Calculated properties

[unimolecular rate theory on PBE0-D3(BJ)] gaseous BH2N(C(CH3)(NCH(CH3)2))(CH(CH3)2), 10 Pa in 100 Pa of N2 (remark: the same calculation in ωB97M-V missed its lab check on main-group rates; faster routes may be missing): lg(k_upper / s⁻¹) at 400 °C, one-step unimolecular decomposition, sum over channels = -1.1
[unimolecular rate theory on PBE0-D3(BJ)] gaseous Pt(CH3)3Cp, 10 Pa in N2 carrier gas at 100 Pa (remark: the same calculation in ωB97M-V missed its lab check on main-group rates; faster routes may be missing): lg(k_upper / s⁻¹) at 300 °C, one-step unimolecular decomposition, sum over channels = -0.5, lg(k_upper / s⁻¹) at 400 °C, one-step unimolecular decomposition, sum over channels = 2.4
[unimolecular rate theory on CCSD(T)//PBE0-D3(BJ)] gaseous RhF3, 10 Pa in N2 carrier gas at 100 Pa (remark: the same calculation in ωB97M-V missed its lab check on main-group rates; the program warned about an electronic state): lg(k_upper / s⁻¹) at 100 °C, one-step unimolecular decomposition, sum over channels = -20.2, lg(k_upper / s⁻¹) at 200 °C, one-step unimolecular decomposition, sum over channels = -13.5, lg(k_upper / s⁻¹) at 300 °C, one-step unimolecular decomposition, sum over channels = -9.2, lg(k_upper / s⁻¹) at 400 °C, one-step unimolecular decomposition, sum over channels = -6.3, temperature for an upper-limit total one-step unimolecular decomposition rate of 0.01 s⁻¹ = 635 °C